Calculated properties

HISS run on an O vacancy with added H near the interface of amorphous Al2O3 on amorphous InGaZnO4, 2.0 Å into the amorphous Al2O3 from interface 1 (remark: one site in one model; one charge is only metastable; the passivant doesn't stay bonded at the defect; includes a wider rearrangement of the stack; its depth differs with its charge; the same calculation in HSE06 missed its lab check) finished: (+3/+2) charge transition level above the VBM of amorphous InGaZnO4 = 5.41 eV, (+3/+1) charge transition level above the VBM of amorphous InGaZnO4 = 3.89 eV
DFT (r2SCAN) run on O vacancy in the vicinity of the a-InGaZnO4/a-SiO2 interface, 0.7 Å from interface 2 on the amorphous InGaZnO4 side (remark: one site in one model; one charge is only metastable; the glass itself may hold the carrier; a lower structure may be missing; the same calculation in HSE06 missed its lab check) finished: (+2/0) charge transition level above the VBM of amorphous InGaZnO4 = 2.26 eV